First-principles data

Q: What does DD-PBE0 give for the molecular O2 interstitial defect in low-density a-InGaZnO4 (5.24 g/cc) (remark: a learned potential made the glass; not checked against measurements, and a related check on crystals missed)?
A: The standard deviation over sites beside voids of the effective correlation energy U is 0.49 eV.